First-principles data

a-InGaZnO4, Zn atom (neighbours O at 2.01, 2.03, 2.06 and 2.09 Å; H at 1.90 Å; nearest metal Zn at 2.86 Å; 1.9 Å from the defect) at an O vacancy holding one H (charge +1; as H on metal; the missing O was bonded to 1 In, 2 Ga and 1 Zn; nearest metals Zn at 2.0 Å, Ga at 2.2 Å, In at 2.3 Å, Zn at 3.3 Å and Ga at 3.4 Å) by HSE06 ΔSCF on r²SCAN geometries (remark: not checked against measurements; a learned potential made the glass; includes a lasting rearrangement of the glass; without the cell's charged background, about 0.2 eV higher per unit of positive charge) => core-electron binding energy shift ΔCEBE of Zn 2p from the Zn mean in the defect-free film -0.24 eV